Calculated properties

r2SCAN+D3(BJ)-ATM predicts that RbGeSbBr6 (P312) (+1% uniaxial strain along [0001]) has a calculated E_gap of 2.96 eV. r²SCAN gives Sr2Ir2CdSi (P4mm) a lattice parameter a of 4.376 Å, a c of 7.688 Å, a density of 7.899 g/cc, a mean nearest-neighbour distance of 2.703 Å and a mean bond length at the Cd site for 4-fold coordination of 2.777 Å. LDA predicts that HgSiAsH (P3m1) has a volume per atom of 20.8 Å^3/atom. r2SCANh predicts that CsAgSn₂O₃ (No. 5) has a calculated direct band gap of 1.985 eV. HSE gives NiPtPd₈Bi₂ (No. 12) (at 6 GPa) a calculated E_gap of 0.00 eV. GGA-PBEsol predicts that Cd₄HgSTe₄ (No. 160) has a ΔHf of -0.36 eV/atom. HSE predicts that SiGe₃N₄ (No. 6) has a calculated E_gap of 2.07 eV. LDA predicts that Li₄NCl (No. 166) (+1% biaxial strain in the (0001) plane) has a volume per atom of 12.1 Å^3/atom.